compound  space group  case  theory  result
famatinite-type AsCu$_3$Se$_4$  -  Cl on the Se site (Cl$_{Se}$), sublattice concentration 1/16  DFT-HSE06  DOS near E$_F$ (about ±0.4 eV) 0.234 states/eV per atom
CoRh$_2$Se$_4$  Fd$\bar{3}$m  -  DFT-PBEsol  maximum zone-centre phonon frequency ω$_{max}$ of the modelled cell 287.4 cm-1; Hill-averaged Poisson ratio 0.371; polycrystalline longitudinal sound velocity 4.846 km/s; v$_t$ (polycrystal) 2.194 km/s; elastic Debye temperature θ$_D$ 281.2 K
Sc3PtC  Imma  neutral C vacancy, 30-atom cell  DFT-HSE06  DOS near E$_F$ (about ±0.4 eV) 0.604 states/eV per atom
Ag$_5$La  F$\bar{4}$3m  -  DFT-r2SCAN  lattice constant a 7.891 Å